Simulation summary

Li3InCo2O6 (C2/m); GGA-PBEsol; electron effective mass 1.75 electron masses
CoO, thin (001)-oriented layer, ≈12-Å-thick layer; rVV10+U (remark: not the ground state); density of states within about 0.2 eV of the Fermi level 0.445 states/eV per atom; spin polarisation near the Fermi level -95.31 %; largest spin moment on one atom 2.751 μB
NiPdSi (F4̄3m); GGA-PBEsol; density of states within about 0.2 eV of the Fermi level 0.653 states/eV per atom; mean Fermi velocity 4.763 10⁵ m/s
hexagonal ZnSe; revPBE+D3(BJ) (remark: doubtful: it includes the strain energy of another functional's geometry); formation energy -0.62 eV per atom; vs experiment: ZnSe (F-43m): formation enthalpy -38 kcal/mol (298 K)